First-principles data

Q: What does GGA-PBEsol give for Ba5CaMg4 (P4/mmm)?
A: The DOS near E_F (about ±0.4 eV) is 1.093 states/eV per atom.

Q: What does r²SCAN give for Li on the Zn site in La2P4Rh3Zn (P-4m2) (1/4 substitution)?
A: The DOS near E_F (about ±0.4 eV) is 0.374 states/eV per atom.

Q: What does optB86b-vdW give for In on the Ga site in GaIr2Zn (Fm-3m) (1/8 substitution)?
A: The DOS near E_F (about ±0.4 eV) is 0.315 states/eV per atom.

Task: estimate the r2SCAN+rVV10 result for Ru substituting for Co (next to 4 Co, 2 Ir and 6 Ni) in IrCo6Ni5 (Cmmm) (1 in 18).
Answer: DOS near E_F (about ±0.4 eV) 0.860 states/eV per atom, spin polarisation of the electronic states near the Fermi level -57.39 %, total spin magnetic moment of the cell 46.98 μ_B and largest single-site spin moment (m_max) 2.057 μ_B

Q: What does r2SCAN+SOC give for CGaLu (P2_1/m)?
A: The DOS near E_F (about ±0.4 eV) is 0.114 states/eV per atom.

Q: What does GGA-PBEsol give for Si substituting for Al in V3W2Al (P4/mmm) (1 in 4) (remark: doubtful: the average over energy may be far from the value at the Fermi level itself, and can even change the other way)?
A: The DOS near E_F (about ±0.4 eV) is 0.829 states/eV per atom.

Task: estimate the GGA-PBEsol result for Na on the Ta site in CoTa2 (I4/mcm) (1/16 substitution).
Answer: DOS near E_F (about ±0.4 eV) 0.964 states/eV per atom

Task: estimate the LDA result for Ti on the Al site in Al12W (Im-3) (Ti doping level: 8.33%).
Answer: DOS near E_F (about ±0.4 eV) 0.502 states/eV per atom

Q: What does AM05 give for CoCuMo2Nb2Ti2 (P-4m2)?
A: The DOS near E_F (about ±0.4 eV) is 0.887 states/eV per atom, the spin polarisation of the electronic states near the Fermi level is 0.56 % and the largest single-site spin moment (m_max) is 0.226 μ_B.

Q: What does LDA give for Li on the Au site in AuSr2 (I4/mcm) (1/8 substitution)?
A: The DOS near E_F (about ±0.4 eV) is 0.781 states/eV per atom.

Task: estimate the r2SCAN+rVV10 result for Hf3Ti2N5 (I4/mmm).
Answer: DOS near E_F (about ±0.4 eV) 0.389 states/eV per atom

Q: What does GGA-PBEsol give for neutral Zr on the Rh site in CuRhSi2Zr (I-4m2) (25 atoms/cell)?
A: The DOS near E_F (about ±0.4 eV) is 0.466 states/eV per atom.

Task: estimate the HSE06 result for BaCoGa6 (P4/mmm).
Answer: DOS near E_F (about ±0.4 eV) 0.335 states/eV per atom, Hill-averaged shear modulus G_H 40.69 GPa, Young's modulus E in the Hill approximation 102.5 GPa, single-crystal elastic constant C11 128.4 GPa, single-crystal elastic constant C12 35.95 GPa and single-crystal elastic constant C13 46.90 GPa

Task: estimate the optB88-vdW result for AlHf2Si2 (Immm).
Answer: DOS near E_F (about ±0.4 eV) 0.412 states/eV per atom

Q: What does BEEF-vdW give for Au3Cu12Zn10Ag2 (C2) (far pair) (remark: doubtful)?
A: The DOS near E_F (about ±0.4 eV) is 0.301 states/eV per atom.

Q: What does r²SCAN give for GeY (C2/c)?
A: The DOS near E_F (about ±0.4 eV) is 0.565 states/eV per atom.

Task: estimate the r2SCAN+SOC result for a neutral vacant Ga site in BaGa2Pd2Sr (P-3m1) (24 atoms/cell).
Answer: DOS near E_F (about ±0.4 eV) 0.637 states/eV per atom

Task: estimate the GGA-PBEsol result for Co on the Ru site (next to 8 Al, 2 Ni and 4 Ru) in Al7Ni2Ru5 (P4/mmm) (Co doping level: 20%).
Answer: DOS near E_F (about ±0.4 eV) 0.587 states/eV per atom, spin polarisation of the electronic states near the Fermi level 1.48 %, total spin magnetic moment of the cell 0.276 μ_B and largest single-site spin moment (m_max) 0.349 μ_B

Task: estimate the r²SCAN result for Al2Ga2La (I4/mmm).
Answer: DOS near E_F (about ±0.4 eV) 0.420 states/eV per atom

Q: What does r2SCAN+D3(BJ)-ATM give for a neutral Ir-on-Mg antisite in MgIrRhAl (F-43m) (32-atom cell)?
A: The DOS near E_F (about ±0.4 eV) is 0.345 states/eV per atom.

Task: estimate the LDA result for a neutral vacant Ru site (13-fold site) in Ge2NbRu3 (P4/mmm) (24 atoms/cell).
Answer: DOS near E_F (about ±0.4 eV) 0.645 states/eV per atom

Q: What does vdW-DF give for Si2Ti3 (P4/mbm)?
A: The DOS near E_F (about ±0.4 eV) is 0.819 states/eV per atom.

Q: What does LDA give for neutral Ge on the Nb site (next to 9 Ge and 1 Si) in Ge7Nb2SiTi2 (C2) (24 atoms/cell)?
A: The DOS near E_F (about ±0.4 eV) is 0.391 states/eV per atom.

Task: estimate the GGA-PBEsol result for a neutral Sb-on-Ga antisite (next to 1 P and 3 Sb) in Ga3Al2P2Sb3 (R3m) (30-atom cell) (remark: doubtful: the average over energy may be far from the value at the Fermi level itself, and can even change the other way).
Answer: DOS near E_F (about ±0.4 eV) 0.117 states/eV per atom

Q: What does r²SCAN give for C4Mo3W (Pmn2_1)?
A: The DOS near E_F (about ±0.4 eV) is 0.194 states/eV per atom.

Task: estimate the HSE03 result for V substituting for Nb in Ti3NbN (R-3m) (1 in 7).
Answer: DOS near E_F (about ±0.4 eV) 0.507 states/eV per atom

Q: What does HISS give for a neutral Ca vacancy in Ca2Cu3ZnGe4 (P-4m2) (30-atom cell)?
A: The DOS near E_F (about ±0.4 eV) is 0.287 states/eV per atom.

Q: What does r²SCAN give for Zr substituting for Ca in CaYNi2As2 (P-3m1) (1 in 4)?
A: The DOS near E_F (about ±0.4 eV) is 0.440 states/eV per atom.

Q: What does GGA-PBEsol give for CrNb2Ru3 (R-3m)?
A: The DOS near E_F (about ±0.4 eV) is 1.059 states/eV per atom.

Task: estimate the LDA result for Al3Rh (P4_2/mnm).
Answer: DOS near E_F (about ±0.4 eV) 0.226 states/eV per atom

Q: What does r²SCAN give for Au on the Pt site (next to 8 Co and 4 Pt) in Co4Pt5 (I4/mmm) (1/15 substitution)?
A: The DOS near E_F (about ±0.4 eV) is 0.728 states/eV per atom, the spin polarisation of the electronic states near the Fermi level is -55.04 % and the largest single-site spin moment (m_max) is 2.159 μ_B.

Task: estimate the SCAN+rVV10 result for neutral interstitial Ca in Ca5F2N4Nb (Amm2) (36 atoms/cell).
Answer: DOS near E_F (about ±0.4 eV) 0.116 states/eV per atom